r2SCAN with spin–orbit coupling + Boltzmann transport gives ScPtGa (Pnma) (remark: the same calculation in r2SCAN missed its lab check) a ρa(373 K), phonon-limited of 30.3 μΩ cm, an electron-phonon resistivity at 373 K along [010] of 37.9 μΩ cm, an electrical resistivity due to phonon scattering at 373 K, current along c of 65.1 μΩ cm and a ρph,avg at 373 K (average over directions) of 40.2 μΩ cm.